Computed values

Q: What does scalar-relativistic CCSD(T) give for the Fe–Hg pair (neutral atoms, isolated) (zero of energy at infinitely separated atoms, lowest electronic state obtained) (remark: not checked against measurements)?
A: The interatomic potential at 1.5 Å is 23.51 eV, the interatomic potential at 1.8 Å is 7.126 eV and the interatomic potential at 2.6 Å is 0.304 eV.

Task: estimate the r²SCAN+rVV10 result for a free-standing (001) film of 2 cation layers cut from polar orthorhombic (Pca21) ZrO2 (polar axis c, with 2 H2O taken up on each face per 27 Å² cell, faces named by its polarization as cut) (remark: not checked against measurements; the film left that phase as it relaxed, and what it became depends on the search).
Answer: interlayer relaxation between cation layers 1 and 2 relative to the bulk (numbered from the positive polar surface) 6.2 %